First-principles data

According to r2SCAN molecular dynamics, one impact of a neutral 25 eV Ar atom on bare non-crystalline InGaZnO4 (impacting along the normal, with in-plane distances of 1.57 Å from Ga (1.9 Å below the surface top) and 1.76 Å from O (2.2 Å below the surface top), at 0 K) (remark: not checked against measurements; one trajectory, not a mean; a learned potential made the glass) has a relaxed depth of the remaining Ar relative to the host's highest atom, positive below of 4.7 Å, a distance from the Ar that stays to the nearest O atom (after relaxing) of 2.73 Å, a broken-bond count in the slab among the atoms that remain, after relaxation of 2 and a number of new bonds in the slab between the atoms that remain, after relaxing of 1.